Computed values

Ti₅Rh₃ intermetallic (space group Im-3m, #229) | PET-OMAD-S (machine-learned potential) | longitudinal acoustic velocity (polycrystalline average): 5.459 km/s | aggregate shear-wave velocity V_S: 2.503 km/s | Θ_D (elastic): 343.2 K
magnesium nickel palladium antimonide (Mg₃Ni₅PdSb₃) (space group Imm2, #44) | DFT (PBEsol) | longitudinal acoustic velocity (polycrystalline average): 4.694 km/s | aggregate shear-wave velocity V_S: 2.244 km/s | Θ_D (elastic): 307.2 K
Mo₆CuAl intermetallic (space group Pm-3, #200) | PET-MAD-S 1.6 (machine-learned potential) | longitudinal acoustic velocity (polycrystalline average): 6.134 km/s | aggregate shear-wave velocity V_S: 3.540 km/s | Θ_D (elastic): 476.1 K
HfZnCuAl intermetallic (space group F-43m, #216) | MACE-MPA-0 (machine-learned potential) | longitudinal acoustic velocity (polycrystalline average): 4.201 km/s | aggregate shear-wave velocity V_S: 1.923 km/s | Θ_D (elastic): 260.6 K
InGa2Al2As5 (space group Imm2) | DFT (PBEsol) | longitudinal acoustic velocity (polycrystalline average): 4.960 km/s | aggregate shear-wave velocity V_S: 2.807 km/s | Θ_D (elastic): 323.2 K
Hf4Ni4AlGaSb2 (space group I-4) | DFT (PBEsol) | longitudinal acoustic velocity (polycrystalline average): 4.996 km/s | aggregate shear-wave velocity V_S: 2.873 km/s | Θ_D (elastic): 366.0 K
BeMgSi₂As₄ (space group I-4, #82) | DFT-LDA | longitudinal acoustic velocity (polycrystalline average): 5.720 km/s | aggregate shear-wave velocity V_S: 3.196 km/s | Θ_D (elastic): 386.7 K
Al6AsP3Sb2 (space group P1) | DFT (PBEsol) | longitudinal acoustic velocity (polycrystalline average): 6.003 km/s | aggregate shear-wave velocity V_S: 3.351 km/s | Θ_D (elastic): 388.1 K